DFT results

crystal  space group  functional  permittivity at 633 nm (ε1)  permittivity at 633 nm (ε2)
Co2Zr3B2N3  I4/mmm  DFT-r2SCAN  7.2  12
MgPd15In4  P4/mmm  DFT-r2SCAN  -8.0  28
Sr2Pd3ZnSb4  P-4m2  DFT-r2SCAN  0.13  7.5
Nb3V3Sb2  R32  DFT-r2SCAN  -0.15  31
LaRh2Ir  R-3m  DFT-r2SCAN  -8.6  28
Sr2Pt7AlAs3  I-4m2  DFT-r2SCAN  -0.40  19
Y3IrO  Cmcm  DFT-r2SCAN  1.6  11
Ba3SnO  Imma  r2SCAN+rVV10  6.9  12
LaMg2Bi2  P-3m1  r2SCAN+rVV10  15  9.9
Hf2AuGa2  P4/mbm  DFT-r2SCAN  9.3  21
Ba2PdZn3Sn4  P-4m2  DFT-r2SCAN  1.5  18
YSc2AgN  P4/mmm  DFT-r2SCAN  5.1  13
La2Ir4PdGe3  P-4m2  DFT-r2SCAN  0.11  19
Zr6FePd2  P-62m  DFT-r2SCAN  -5.8  23
Y2IrSi  P21/m  DFT-r2SCAN  -3.3  13
Sr3Zn2Bi4  C2/m  r2SCAN+rVV10  19  11
Ti4Rh3  R-3  DFT-r2SCAN  -7.7  19
BaZnBiAs  I4/mmm  r2SCAN+rVV10  3.2  4.9
SrAu3  Pnma  DFT-r2SCAN  -4.7  12
Ho2Mo2C3  C2/m  DFT-r2SCAN  -0.75  15
Ba3IrZn  P2_1/m  r2SCAN+rVV10  1.7  12
Y2HfIr4Si3  P-4m2  DFT-r2SCAN  7.0  14
Ca3Au4Sn4  Immm  DFT-r2SCAN  -7.8  16
Mg2Hf2Ir3  R-3m  DFT-r2SCAN  -1.9  16
TiPt2Zn2  Cmmm  DFT-r2SCAN  -2.7  16
Y2Ni2Zn  C2/c  DFT-r2SCAN  -4.2  19
Sr2Pd3In2  C2/m  DFT-r2SCAN  -6.3  9.8
ScMnRu2C  P4/mmm  DFT-r2SCAN  13  21
NdCo4B  P6/mmm  DFT-r2SCAN  -3.2  23
V5Mn4Fe  P4/mmm  DFT-r2SCAN  6.6  19
W2FePt  P4/mmm  DFT-r2SCAN  -3.0  31
La2AgAu  P2_1/m  DFT-r2SCAN  -8.3  14